Task: estimate the MVS result for tetragonal DyIrSi3 (I4mm) (uniaxial strain ε = -2% along [100]) (remark: doubtful: the cells may be in different spin or electronic states, so their differences needn't come from the stated change).
Answer: density of states within about 0.2 eV of the Fermi level 0.740 states/eV per atom, spin polarisation near the Fermi level -71.10 % and largest spin moment on one atom 4.873 μB
In the lab, unstrained DyIrSi3 (I4mm) shows an ordered moment of 8.7 μB (for Dy, average moment, incommensurate modulated structure, 161Dy Mossbauer).

Q: What does optB88-vdW give for GeS2 (P63/mmc)?
A: The density of states within about 0.2 eV of the Fermi level is 0.458 states/eV per atom.

Task: estimate the MS-B86bl result for tetragonal Ti2V2C3 (I4/mmm).
Answer: density of states within about 0.2 eV of the Fermi level 0.602 states/eV per atom

Q: What does DFT (r2SCAN) give for tetragonal AgIn2 (P4/mmm)?
A: The density of states within about 0.2 eV of the Fermi level is 0.314 states/eV per atom, the Drude plasma energy (mean over directions) is 7.365 eV, the Drude plasma energy (in the basal plane) is 7.675 eV, the Drude plasma energy (along c) is 6.701 eV, the resistivity times mean free path, ρλ (mean over directions) is 11.70 10⁻¹⁶ Ω m² and the resistivity times mean free path, ρλ (in the basal plane) is 11.16 10⁻¹⁶ Ω m².

Task: estimate the DFT (LDA) result for B2 RuAl (Pm-3m) (+1% biaxial strain in the (110) plane).
Answer: density of states within about 0.2 eV of the Fermi level 0.772 states/eV per atom, mean Fermi velocity 5.705 10⁵ m/s, Drude plasma energy (mean over directions) 7.907 eV, resistivity times mean free path, ρλ (mean over directions) 5.515 10⁻¹⁶ Ω m², energy relative to the unstrained cell 3.442 meV/atom and mean in-plane stress, positive in tension 4.257 GPa

Task: estimate the DFT (PBEsol) result for D023 Pd3In (ε_biax = +2% in the (100) plane) (remark: doubtful: the average over energy may be far from the value at the Fermi level itself, and can even change the other way).
Answer: density of states within about 0.2 eV of the Fermi level 0.483 states/eV per atom

Task: estimate the DFT (LDA) result for AgGaSe2 (P3m1).
Answer: density of states within about 0.2 eV of the Fermi level 0.242 states/eV per atom and mean Fermi velocity 2.393 10⁵ m/s

Q: What does DFT (PBEsol) give for tetragonal AuAg4 (I4/m)?
A: The density of states within about 0.2 eV of the Fermi level is 0.261 states/eV per atom, the shear modulus (Hill average) is 36.02 GPa, the Young's modulus (Hill average) is 98.90 GPa, the elastic constant C11 is 170.3 GPa, the elastic constant C12 is 104.8 GPa and the elastic constant C13 is 115.0 GPa.

Q: What does DFT (PBEsol) give for rhombohedral BaCaPtAl (R3m)?
A: The density of states within about 0.2 eV of the Fermi level is 0.962 states/eV per atom, the mean Fermi velocity is 3.192 10⁵ m/s, the shear modulus (Hill average) is 4.69 GPa, the Young's modulus (Hill average) is 13.18 GPa, the elastic constant C11 is 47.19 GPa and the elastic constant C12 is 39.55 GPa.

Task: estimate the DFT (LDA) result for tetragonal NiCu2In (P4/mmm).
Answer: density of states within about 0.2 eV of the Fermi level 0.458 states/eV per atom and mean Fermi velocity 6.232 10⁵ m/s

Task: estimate the LAK result for orthorhombic ordered W0.5Mo0.5Ge2 (Cmmm).
Answer: density of states within about 0.2 eV of the Fermi level 0.125 states/eV per atom

Task: estimate the DFT (r2SCAN) result for tetragonal LaIrGe3 (I4mm).
Answer: density of states within about 0.2 eV of the Fermi level 0.275 states/eV per atom